First-principles data

A Cl-on-N substitution (Cl$_{\mathrm{N}}$) in ZrHf$_{3}$CN$_{3}$ (space group Pm$\bar{3}$m) (1 in 12) was studied in MS-B86bl, where its density of states within about 0.4 eV of the Fermi level equals 0.273 states/eV per atom.